Calculated properties

Calculations on a (111)-oriented Sc<sub>4</sub>Ni<sub>3</sub>Ir surface (#47) (spin-restricted) with r²SCAN yield a surface energy of 1.66 J/m2.
Calculations on a (1-11)-oriented AgZr<sub>15</sub>O<sub>32</sub> surface (#1) with r²SCAN (remark: may be polar) yield a surface energy of 1.16 J/m2.